Q: What does TM give for La2OTe2 in Ibam, #72 (in the La2OSe2 lattice)?
A: The computed VBM–CBM gap is 0.00 eV.

Q: What does r2SCAN+D3(BJ) give for KInSiGeO6 in C2, #5?
A: The mean electronic dielectric constant ε∞ is 3.088 and the n_avg (long-wavelength limit, mean over directions) is 1.757.